Simulation summary

Crystal  Symmetry  Theory  Remark  Result
trigonal InB₃Al₂N₆  P3m1  hybrid DFT (HSE06)  -  computed lowest direct band-gap energy E_dir 1.804 eV
tetragonal Zr₈N₅  P4̄m2  PET-OMat-S (machine-learned potential)  without LO-TO splitting  highest-frequency Γ mode without LO–TO splitting 528 cm⁻¹